First-principles data

compound	space group	case	theory	remark	result
O-doped wurtzite Al$_{0.75}$Sc$_{0.25}$N with O on 6.25% of anion sites and charge-compensating vacancies on 2.08% of cation sites	-	(0001) layer biaxially strained by -3%, one Al$_{35}$Sc$_{12}$N$_{45}$O$_{3}$ quasirandom cell, no configurational averaging	HSE06 on r²SCAN+rVV10 geometries	this method missed its lab check	calculated E$_{g}$ (counting any defect levels) 4.60 eV
InGaZnO4	P2/m	N on O's site, Ga and Zn ordered in rows, charge +4, C1 symmetry, local vibrational mode: the highest of 3 found about its light atoms	RPBE at r²SCAN's lattice	its lab check passed, but had no case like this; further local modes may be missing	ν$_{harm}$ 1073 cm^-1
a-Hf$_{2}$Si$_{2}$O$_{5}$N$_{2}$	-	reaction Si-N + NH3 → Si-NH2 + H-N of one molecule with one Si-N bond, at one 1.72 Å bond picked as typical, with the attacked Si bonded to 2 O and 2 N, and the leaving N to 3 Si at angles of 109° and 128° to the bond, in the product	r²SCAN+rVV10	a learned potential made the glass; other bonds change too; the attacked bond doesn't fully break	distance between the attacked Si and the leaving N 1.86 Å; interatomic distance from the attacked Si center to the N of the reacting molecule 1.83 Å; separation between the incoming molecule's N and the transferred H 2.34 Å; distance between the leaving N and the transferred H 1.04 Å
C$_{2}$H$_{4}$ adsorbate on the Si termination of hexagonal MoSi$_{2}$(10-11)	-	-	RPBE//rev-vdW-DF2	the same calculation in rev-vdW-DF2 missed its lab check	adsorbate binding energy (negative = attractive) -0.89 eV; formation energy ΔE$_{f}$ with respect to gaseous CH$_{4}$ and H$_{2}$ 1.53 eV
Pca2₁ Hf$_{0.5}$Zr$_{0.5}$O$_{2}$ with 12.5% Ce on the cation sites	-	(001) layer strained biaxially by 0%, random alloy modelled by a single Hf$_{14}$Zr$_{14}$Ce$_{4}$O$_{64}$ SQS, no domain walls, long axis as 1 and polarization direction as 3, fluorite taken as the nonpolar reference	LDA	not checked against measurements	stiffness tensor element c$_{11}$ 385 GPa; stiffness tensor element c$_{22}$ 394 GPa; stiffness tensor element c$_{33}$ 385 GPa; stiffness tensor element c$_{23}$ 145 GPa; stiffness tensor element c$_{13}$ 139 GPa; stiffness tensor element c$_{12}$ 164 GPa
tetragonal (P42/nmc) ZrO2 with Y on 6.25% of the cation sites and compensating vacancies on 1.56% of the O sites	-	clamped to the polar phase's (001) plane at -3% biaxial strain, in its own lowest orientation, one quasi-random Zr30Y2O63 cell	r²SCAN+rVV10	-	effective CN of Y 7.6; average length of bonds to Y 2.294 Å; effective CN of Zr 6.7; average length of bonds to Zr 2.143 Å; effective CN of O 3.4; average length of bonds to O 2.151 Å
gaseous NbBr4	-	10 Pa in 100 Pa of N2	unimolecular rate theory on ωB97M-V//PBE0-D3(BJ)	this method missed its lab check on main-group rates	common logarithm of the upper bound to the total one-step unimolecular thermal decomposition rate in s⁻¹ at 100 °C -27.7; common logarithm of the upper bound to the total one-step unimolecular thermal decomposition rate in s⁻¹ at 200 °C -18.7; common logarithm of the upper bound to the total one-step unimolecular thermal decomposition rate in s⁻¹ at 300 °C -13.0; common logarithm of the upper bound to the total one-step unimolecular thermal decomposition rate in s⁻¹ at 400 °C -9.1; T at which k$_{uni}$,max = 0.01 s⁻¹ (upper bound, all one-step unimolecular decomposition channels) 740 °C
pseudomorphic Al film on the bare MgO(100) surface	-	film thickness of 2 monolayers	r²SCAN+rVV10	-	surface work function 4.27 eV; shortest distance between the first layer and substrate O atoms 2.16 Å; first-layer Bader charge per atom -0.03 e; absolute value of the Hirshfeld-projected spin moment per atom, top layer 0.00 μB
reaction Mo(acac)* + O* → Mo(CH3C(O)CHC(CH2)O)* + OH* on Mo(321)	-	acac: acetylacetonate	r²SCAN+rVV10//rev-vdW-DF2	the same calculation in rev-vdW-DF2 missed its lab check; the barrier may be too low, as DFT didn't follow the whole path	E$_{a}$ relative to separately adsorbed reactants 1.25 eV
gaseous tert-butanol (tBuOH)	-	C atom (bonded to 3 H and C; one of 3 alike), isolated molecule	RPBE ΔSCF on r²SCAN+rVV10 geometries	-	C 1s photoelectron peak position on a vacuum-referenced binding-energy scale calibrated with one experimental line 290.49 eV; XPS chemical shift of C 1s vs. C bonded to 4 H in CH$_{4}$(g) -0.36 eV
SO$_{2}$ on p(2×2)-O/Ru(0001), 0.25 ML O in hcp hollows	-	molecularly adsorbed at 0.99 per nm²	r²SCAN+rVV10	-	adsorption-induced deformation energy of the surface 0.25 eV; distortion energy of the adsorbate, E$_{dist}$,ads 0.30 eV; adsorbate-surface interaction energy relative to the deformed fragments -2.64 eV; nonlocal dispersion contribution to the adsorption energy -0.35 eV; ΔZPE of adsorption 0.06 eV; highest-frequency harmonic mode of the adsorbate 1242 cm^-1
loss of O⁻ from Ir(O)H on gas-phase electron attachment to leave neutral IrH	-	-	CCSD(T)//ωB97X-D3(BJ)	not checked against measurements; some of this molecule's thresholds have a large triples correction	thermodynamic threshold (T = 0 K) 3.31 eV
gas-phase ion-pair formation e⁻ + MoCp(NH2) → Mo(NH2)⁺ + Cp⁻ + e⁻	-	-	ωB97M-V//ωB97X-D3(BJ)	not checked against measurements	thermodynamic threshold (T = 0 K) 8.83 eV
the gas-phase dissociative electron attachment e⁻ + Mo(CO)2(NO) → Mo(CO)(NO)⁻ + CO	-	-	CCSD(T)//ωB97X-D3(BJ)	not checked against measurements; some of this molecule's thresholds have a large triples correction; spin-contaminated	thermodynamic threshold (T = 0 K) 0.06 eV
amorphous In-Ga-Zn oxide (In:Ga:Zn = 1:3:2)	-	Zn atom (neighbours O at 1.88, 1.91 and 2.20 Å; nearest metal Ga at 2.74 Å; 4.56 Å from the defect) at an O vacancy holding one H (charge 0; as H on metal; the missing O was bonded to 3 Ga; nearest metals Ga at 1.9 Å, Ga at 1.9 Å, Ga at 2.5 Å, Ga at 3.3 Å and Ga at 3.3 Å)	HSE06 on r²SCAN geometries	not checked against measurements; a learned potential made the glass; the isotropic part lacks core polarization; this form is never the stable one in HSE06	isotropic value of the ⁶⁷Zn hyperfine A tensor 173 MHz; ⁶⁷Zn HFC tensor principal value of least magnitude 162 MHz; ⁶⁷Zn hyperfine tensor eigenvalue of second-largest magnitude 167 MHz; ⁶⁷Zn hyperfine principal value (largest in magnitude) 191 MHz
α-quartz SiO$_{2}$	No. 154	Mg-for-Si substitution next to a Sn-for-Si substitution, charge -2, atom: Mg with 4 O at 1.87 to 1.93 Å, part of the defect	r²SCAN ΔSCF	such values missed their lab check, which had only other elements; the frozen core may make Mg's shifts 10 to 20% too large	Mg 2p core-level binding energy shift relative to substitutional Mg on the Si site in charge state -2 0.17 eV; initial-state Mg 2p binding-energy shift with respect to the Mg_Si defect with charge -2 0.28 eV; final-state screening term in ΔE$_{B}$(Mg 2p) relative to Mg_Si(q = -2) -0.11 eV
freestanding (112)-oriented tetragonal Hf$_{0.5}$Zr$_{0.5}$O$_{2}$ (P42/nmc) thin film with a thickness of 8 cation layers	-	+1.5% equibiaxial strain, adsorbate-free, plane-by-plane Hf/Zr alternation, hkl relative to a 3.6 × 3.6 × 5.2 Å cell	r²SCAN+rVV10	not checked against measurements	energy of the equally strained parent crystal relative to the unstrained bulk monoclinic (P21/c) phase 108.0 meV per cation
NH$_{3}$ on Si(111) terminated by one H atom per surface Si atom	-	molecularly adsorbed at 0.87 per nm²	r²SCAN+rVV10	-	adsorption-induced deformation energy of the surface 0.04 eV; distortion energy of the adsorbate, E$_{dist}$,ads 0.00 eV; adsorbate-surface interaction energy relative to the deformed fragments -0.17 eV; nonlocal dispersion contribution to the adsorption energy -0.10 eV; ΔZPE of adsorption 0.05 eV; highest-frequency harmonic mode of the adsorbate 3580 cm^-1
an isolated pair of neutral Sn and Ir atoms	-	lowest electronic state found, positive if the Ir end is positive	scalar-relativistic r²SCAN	-	μ at 1.5 Å separation -1.31 D; μ at 1.6 Å separation -1.30 D; μ at 1.8 Å separation -0.22 D; μ at 2 Å separation -0.45 D; μ at 2.2 Å separation -0.85 D
amorphous In-Ga-O with In:Ga = 1:5	-	O atom (bonded to 3 Ga; 2.67 Å from the defect) at an O vacancy holding one H (charge +1; as H on metal; the missing O was bonded to 3 Ga; nearest metals Ga at 2.0 Å, Ga at 2.2 Å, Ga at 2.7 Å, Ga at 3.0 Å and Ga at 3.3 Å)	LAK on r²SCAN geometries	such values missed their lab check; a learned potential made the glass; includes a lasting rearrangement of the glass	¹⁷O quadrupole coupling constant (C_Q) 4.65 MHz
clean (110) facet of W	-	(cyclopentadienyl)tris(dimethylamido)hafnium adsorbed on a full inhibitor layer of butylphosphonic acid (bound by BuPO3H2 → PC4H10O3* + ½ H2; 5.4 per nm²), in-plane cell area 1.48 nm², pressure of the gas 10 Pa	transition-state theory on optB88-vdW//r²SCAN+rVV10	not checked against measurements; with estimated vibrations	log₁₀ of the equilibrium fractional surface coverage of the undissociated molecule at 250 °C, reactions excluded -7.4
interstitial oxygen in amorphous indium gallium zinc oxide (In:Ga:Zn = 1:4:1)	-	at a site where it rests at charge 0 as a peroxide ion, with O bonded to Ga at 1.85 Å, and O bonded to Ga at 1.87 Å, Ga at 2.26 Å	HSE06 (relaxed in HSE06)	a learned potential made the glass; not checked against measurements, and a related check on crystals missed; one site in one model; includes a lasting rearrangement of the glass; a lower form of another sort isn't counted	(0/−) thermodynamic transition level below the conduction band edge 0.88 eV; (−/2−) thermodynamic transition level below the conduction band edge 2.01 eV; (0/−) thermodynamic transition level above the valence band edge 2.02 eV; (−/2−) thermodynamic transition level above the valence band edge 0.89 eV
hafnium silicide (Hf$_{2}$Si)	No. 140	Hf-on-Si antisite defect	RPBE + defect scattering theory	not checked against measurements	orientationally averaged specific residual resistivity (dilute limit) 79.5 μΩ cm per at.%
OH-terminated a-MoO$_{3}$ (4.1 OH/nm²) as a model for molybdenum native oxide	-	full inhibitor layer of 3-hexyne (bound by hexyne + H* → C6H11*), surface cell area 1.46 nm², 2.7 molecules nm⁻²	r²SCAN+rVV10	one patch of a glass that a learned potential made	⟨d(C–O)⟩ for bonds to the surface 1.37 Å; mean fragment charge (Bader) for the largest adsorbed piece of a molecule 0.76 e; change in cell dipole moment relative to the uninhibited surface, positive with the positive end outward 1.28 e Å